First-principles data

Crystal	Space group	Case	Theory	Remark	Result
amorphous SiO2 with 1.4 free OH per nm²	-	etch step (*O)Si(OH)3 + H2O(g) → *OH + Si(OH)4(g) (H2O breaking the last Si-O back bond; once the site has reacted with 2 H2O), at the Si that starts bonded to O at 1.61, O at 1.63, O at 1.63 and O at 1.63 Å, whose 1.63 Å bond breaks, 1.45 nm² cell	transition-state theory on r2SCAN+rVV10	this method missed its lab check on barriers; one patch of a glass that a learned potential made; one site of one small amorphous model; the products lie above the transition state; the reference surface relaxed to a lower form; the surface is metastable, as it has a lower form	common logarithm of the rate in s⁻¹ per empty site for crossing the barrier from the gas at 1 Torr and 250 °C -6.3; common logarithm of the rate in s⁻¹ per empty site for crossing the barrier from the gas at 1 Torr and 600 °C -3.1; log₁₀[k(25 °C)/s⁻¹] for reaction from the adsorbed complex -12.3; log₁₀[k(250 °C)/s⁻¹] for reaction from the adsorbed complex -2.0; log₁₀[k(600 °C)/s⁻¹] for reaction from the adsorbed complex 3.5
InAlP2	P-4m2	Ni_i center	r²SCAN	a lower state may be missing	number of unpaired electrons (q = +2) 2; number of unpaired electrons (q = +1) 1; number of unpaired electrons (q = 0) 0.0; Ni site-projected magnetic moment inside the PAW augmentation sphere, defect charge +2 1.06 μB; Ni site-projected magnetic moment inside the PAW augmentation sphere, defect charge +1 0.58 μB
the aqueous equilibrium [Mn(SO4)(H2O)5] ⇌ [Mn(SO4)(OH)(H2O)4]⁻ + H⁺	-	ligand, in any protonation state: sulfate	r2SCAN-D4/SMD//B3LYP-D4 with no outer waters and a literature proton hydration energy	the same calculation in ωB97M-V/SMD missed its lab check; the method's mean absolute error on like measurements is 4.0 log units	acid dissociation exponent at 25 °C 13.1
4H-SiC	P63mc	Cl_C–Ga_Si pair, 4H polytype, q = -1, S = 1/2, C(h)–Si(h) pair, ≈C1 point group	DD-PBE0 on HSE06 geometries	-	total spin-up minus spin-down population of the C atoms 0.32 electrons; total spin-up minus spin-down population of the Cl atoms 0.02 electrons; total spin-up minus spin-down population of the Ga atoms 0.00 electrons; total spin-up minus spin-down population of the Si atoms 0.66 electrons